1. methyl-functionalized amorphous SiO$_{2}$ (model of SiOCH) with 2.8 Si-CH$_{3}$/nm² and 1.4 OH/nm², SiH3(NSi2H6) adsorbed, 1.45 nm² cell: ωB97M-V//r2SCAN+rVV10 (remark: not checked against measurements; one patch of a glass that a learned potential made; the slab may have a lower form) E$_{ads}$ of the molecule (negative = bound) -0.62 eV
2. Si2=N• dangling bond near the Si$_{3}$N$_{4}$/polar Al$_{0.25}$Ga$_{0.75}$N interfaces, 3.3 Å into the amorphous Si3N4 from interface 2, the N face, (000-1), of Al0.25Ga0.75N against Si3N4, total charge 0, reaction: N• + H2 → N-H + H: DFT-HSE06 (remark: one path at one site in one model; the released atom ends up bonded, not free; an end point may not be fully relaxed; the reactants have a lower arrangement; not checked against measurements) formation energy of the initial state from the neutral dangling bond and gas-phase H$_{2}$ 0.59 eV
3. α-Al2O3 (R-3c), Si on Al's site next to interstitial H, charge -1, spin 1/2, about C3 symmetry, nucleus: Si with 1 H at 1.41 Å and 3 O at 1.80 Å, part of the defect and with the most spin: PBEsol on HSE06 geometries (remark: the isotropic part lacks core polarization) ²⁹Si a$_{iso}$ -2015 MHz, A$_{dip}$(²⁹Si) (A∥ = A$_{iso}$ + 2A_dip) -47.7 MHz
4. dissociative ionization of gaseous HfCl$_{2}$(NH$_{2}$) to HfCl$_{2}$⁺ + NH$_{2}$ + 2e⁻ by electron impact: ωB97M-V//ωB97X-D3(BJ) (remark: not checked against measurements) minimum energy thermochemically required for the reaction at 0 K 12.08 eV
5. interstitial H in amorphous Ga-Zn oxide (Ga:Zn = 1:1): DFT-r2SCAN (remark: a learned potential made the glass; not checked against measurements; the RPA puts such levels lower in energy) standard deviation across defect sites of the +1/-1 thermodynamic transition level (non-hydride configurations excluded at charge -1) 0.17 eV
6. isolated Mo⁰–Mo⁰ atom pair, lowest electronic state found, head-on collision, by centre-of-mass energy: scalar-relativistic MP2 (remark: not checked against measurements) r$_{min}$ at 1000 eV 0.671 Å, r$_{min}$ at 3000 eV 0.4756 Å
7. alpha-AlF3 (R-3c), interstitial Mg: DFT-HSE06 shortest Mg–F separation, defect charge +2 1.98 Å
8. gas-phase dissociative electron attachment e⁻ + WO2Me2 → W(O)Me2⁻ + O: CCSD(T)//ωB97X-D3(BJ) (remark: not checked against measurements; some of this molecule's thresholds have a large triples correction) minimum energy thermochemically required for the reaction at 0 K 6.51 eV
9. an isolated pair of neutral Ge and Se atoms, lowest electronic state found, relative to the separate atoms: scalar-relativistic LDA (remark: not checked against measurements) interatomic potential at 0.6 Å 966.5 eV, interatomic potential at 0.7 Å 549.1 eV, interatomic potential at 0.8 Å 309.7 eV, interatomic potential at 0.9 Å 182.8 eV, interatomic potential at 1 Å 112.0 eV, interatomic potential at 1.1 Å 69.76 eV
10. gaseous In(NCO)3, name: tris(isocyanato)indium: PBE0-D3(BJ)//ωB97X-D3(BJ) (remark: not checked against measurements) first vertical ionization energy 10.70 eV, adiabatic ionization energy 10.39 eV, vertical electron affinity (VEA) 1.08 eV, electron affinity E(optimized neutral) − E(optimized anion) 2.79 eV, vertical detachment energy (VDE) of the anion 3.86 eV
11. Tl at the fcc Au Σ7 (321)[$\bar{1}$11] symmetric tilt GB, one solute atom per 0.95 nm²: RPBE (remark: the same calculation in r2SCAN missed its lab check) solute binding energy at the most stable site relative to a substitutional site in bulk Au, negative if bound -0.45 eV
12. Cl-exchanged β-Si$_{3}$N$_{4}$(0001) (initially 6.0 NH$_{2}$ and 6.0 NH per nm², 6.0 NH$_{2}$ per nm² replaced by Cl), removal of one surface atom as SiCl4(g), 1.50 nm² cell: r2SCAN+rVV10 (remark: not checked against measurements; an upper bound) ΔE$_{removal}$ at the most favorable site found, with any ligands drawn from the surface 8.41 eV
13. the reaction cyclo[CH2CH2CH2CH2CH2CH]* → cyclo[CH2CH2CH2CH2CHCH]* + H* on N/Ti-terminated TiN(100): harmonic transition-state theory on optB88-vdW//rev-vdW-DF2 (remark: the same calculation in rev-vdW-DF2 missed its lab check on barriers) log10 k$_{f}$(200 °C) in s⁻¹ 2.6, log10 k$_{f}$(300 °C) in s⁻¹ 4.5, log10 k$_{f}$(400 °C) in s⁻¹ 5.8, base-10 logarithm of the per-site reverse rate constant in s⁻¹ at 300 °C and unit coverages 7.5
14. a-InGaZnO (In:Ga:Zn = 2:1:2), Ga atom (neighbours O at 1.83, 1.84 and 1.86 Å; nearest metal In at 3.04 Å; 1.63 Å from the defect) with the most spin in its sphere at an O vacancy (charge +1; the missing O was bonded to 2 Ga and 1 Zn; nearest metals Ga at 1.6 Å, Ga at 1.9 Å, Zn at 2.1 Å, Zn at 3.0 Å and In at 3.2 Å): DFT-r2SCAN (remark: not checked against measurements; a learned potential made the glass; this method's Ga and In couplings were 30 to 70% too small in two measured radicals; the isotropic part lacks core polarization; this form is never the stable one in HSE06) isotropic hyperfine coupling a$_{iso}$ of gallium-69 960 MHz, ⁶⁹Ga hyperfine tensor eigenvalue closest to zero 905 MHz, intermediate-magnitude ⁶⁹Ga A-tensor principal component 909 MHz, ⁶⁹Ga HFC tensor principal value of greatest magnitude 1065 MHz
15. gas-phase reaction BMe2(NMe2) → BMe(NMe2) + Me: a collision-limit estimate on ωB97M(2)//PBE0-D3(BJ) (remark: not checked against measurements) log10 k$_{∞}$ (s⁻¹), upper bound, 200 °C -28.7, log10 k$_{∞}$ (s⁻¹), upper bound, 300 °C -20.4, log10 k$_{∞}$ (s⁻¹), upper bound, 400 °C -14.6
16. Cl interstitial in an amorphous In-Zn mixed oxide (In:Zn = 5:1 by moles of metal), at a site where it rests at charge -1 as a chloride ion, with Cl bonded to In at 2.57 Å, In at 2.68 Å, In at 2.95 Å, Fermi level at the conduction band minimum, against ½Cl2: DFT-r2SCAN (remark: a learned potential made the glass; not checked against measurements; one site in one model) energy of formation for charge state -1 0.08 eV
17. an extra K atom in amorphous Ta2N, relaxed from the largest voids, mean over sites: DFT-r2SCAN (remark: not checked against measurements; a learned potential made the glass) formation energy in the K-rich limit (bulk K reference) 3.28 eV
18. Cu$_{2}$Cd Laves phase (P6$_{3}$/mmc, #194), (11-20) top surface, current along [0001], single crystal with fully diffuse surfaces: r2SCAN + a Boltzmann size-effect model (remark: not checked against measurements; its bulk resistivity comes from a calculation that missed its lab check) resistivity at 295 K for a film thickness of 5 nm 19.6 μΩ·cm, resistivity at 295 K for a film thickness of 10 nm 14.0 μΩ·cm, resistivity at 295 K for a film thickness of 20 nm 11.0 μΩ·cm
19. a-InGaZnO (In:Ga:Zn = 5:1:3), O atom (bonded to 4 In; 3.83 Å from the defect) at interstitial H (charge +1; as a hydroxyl; nearest metals Zn at 2.3 Å, In at 2.6 Å, In at 2.7 Å, In at 2.7 Å and Zn at 3.0 Å): LAK on r2SCAN geometries (remark: such values missed their lab check; a learned potential made the glass) ¹⁷O C_Q 2.48 MHz
20. gas-phase reaction La(NH2)3 → La(NH2)2 + NH2: a collision-limit estimate on ωB97M(2)//PBE0-D3(BJ) (remark: not checked against measurements) log10 k$_{∞}$ (s⁻¹), upper bound, 200 °C -24.0, log10 k$_{∞}$ (s⁻¹), upper bound, 300 °C -16.6, log10 k$_{∞}$ (s⁻¹), upper bound, 400 °C -11.4
21. monoclinic InGaZnO$_{4}$ (indium gallium zinc oxide) (P2/m, #10), interstitial O adjacent to interstitial H (O$_{\mathrm{i}}$–H$_{\mathrm{i}}$), Ga and Zn ordered in rows, charge 0, spin 1/2, about C1 symmetry, nucleus: Ga with 4 O at 1.82 to 1.86 Å, 1.82 Å from the atom with the most spin: DD-PBE0 on HSE06 geometries (remark: this charge is never the stable one) ⁶⁹Ga quadrupole coupling constant -15.0 MHz, Voronoi spin population of the atom -0.006 electrons
22. Al(CH$_{3}$)$_{3}$Br(ads) → Al(CH$_{3}$)$_{2}$Br(ads) + CH$_{3}$(ads) on γ-TiAl(110) with Al termination: r2SCAN+rVV10//rev-vdW-DF2 (remark: this method puts whole depositions too far uphill; the slab's lower magnetic state isn't used) surface reaction energy ΔE, each adsorbate in its own cell -0.55 eV
23. clean Si(001)-(2×1) surface, band of the scissor of SiH2 bonded to Ge and Si (mixed with the scissor of SiH2 bonded to Si; one mode per cell) at the reacting site after the step Si2H6(g) → Si2H5* + H* (at the two atoms of one dimer (bare Si and bare Ge)), 2.4 nm² cell: r2SCAN+rVV10 (remark: not checked against measurements; this method's intensities are noisy on Si and Ge, and weak ones by twofold or more; the product may have lower forms) IR intensity per cell with the field normal to the surface 53 km/mol
24. Ir_5 cluster on 1L-WSe$_{2}$, lowest flat-lying form: r2SCAN+rVV10 smallest Ir-Ir separation within the cluster 2.44 Å, minimum distance to surface Se atoms 2.32 Å, net Bader charge of the cluster -0.17 e, sum of the Hirshfeld spin moments of the cluster atoms 4.4 Bohr magnetons, energy to detach the cluster from the support with its shape held frozen (positive if bound) 3.73 eV